compound	method	work function [eV]
hexagonal CuS (213̄0) surface	r²SCAN	5.3